When a Zn atom (bonded to 4 O; 3.72 Å from the defect) at interstitial H (charge -1; as a hydroxyl; nearest metals Zn at 2.4 Å, Ga at 2.6 Å, In at 2.6 Å, In at 2.7 Å and Ga at 2.9 Å) in a-InGaZnO4 at a low density of 5.24 g/cm³ is calculated with r2SCAN (remark: such values missed their lab check; a learned potential made the glass; metals trap two of the electrons, and in HSE06 such forms are almost never as stable as charge +1), the quadrupole coupling C_Q of ⁶⁷Zn is 25.3 MHz and the field-gradient asymmetry η is 0.29.